crystal & space group & method & states at the Fermi level [per eV per atom] \\
\hline
Ho5Pd2In4 & Pbam & r²SCAN & 0.58 \\
NbTa2Te4Se2 & #156 & r2SCAN+rVV10 & 0.45 \\
CuRh2CoLa8 & #10 & r²SCAN & 0.92 \\
ZrSrSb2 & #166 & r2SCAN+rVV10 & 0.19 \\
Mg4Zn2Al & R-3m & r²SCAN & 0.37 \\
La4Mg3Ir2 & P2/m & r²SCAN & 0.64 \\
SnAl2Ti5 & #139 & r²SCAN & 0.71 \\
PtPd6Mg5 & #71 & r²SCAN & 0.26 \\
tantalum disulphide (TaS2) & #194 & r2SCAN+rVV10 & 0.56 \\
SnIrRhHf & #119 & r²SCAN & 0.16 \\
HoRhSn & P-62m & r²SCAN & 0.54 \\
In5Zn2Mg12 & #12 & r²SCAN & 0.36 \\
Mn7Ca2P4 & #31 & r²SCAN & 0.68 \\
CuPd3La4 & #25 & r²SCAN & 0.86 \\
Sb4PTe7 & P-3m1 & r2SCAN+rVV10 & 0.34 \\
RuLaCa2C4 & #12 & r²SCAN & 0.34 \\
Sn2Rh4YLa & #187 & r²SCAN & 0.52 \\
Ce3Ni2Ga2 & Pbcm & r²SCAN & 1.30 \\
InMg & #166 & r²SCAN & 0.35 \\
InLa12Si6 & #204 & r²SCAN & 0.46 \\
Zr8CN2 & #12 & r²SCAN & 0.42 \\
Al8Cu4Hf & #139 & r²SCAN & 0.27 \\
PtB & R-3m & r²SCAN & 0.19 \\
Zn4AgPt & #12 & r²SCAN & 0.25 \\